r2SCAN+rVV10 predicts that HfCl4 adsorbed on a full inhibitor layer of benzenethiol (bound by PhSH → C6H5* + S* + ½ H2; 2.0 per nm²), less one molecule per cell, on bare tungsten(110) (1.48 nm² of surface per supercell) has a shortest distance from the molecule's Hf to an inhibitor's S of 2.72 Å, a shortest distance from the molecule's Cl to the surface's W of 2.52 Å, a shortest distance from the molecule's Hf to the surface's W of 2.77 Å, a height of the precursor's Hf above the undisturbed layer's top heavy atom of 0.2 Å and a net Bader charge of the adsorbed molecule of -0.55 e.